## wurtzite AlN (space group P63mc), Sc on Al's site next to a vacancy of N, charge -1, spin 1, about Cs symmetry, nucleus: Sc with 3 N at 2.11 to 2.16 Å, part of the defect and with the most spin
r2SCAN on HSE06 geometries results
remark: not checked against measurements
scandium-45 quadrupole coupling constant (QCC): 12.1 MHz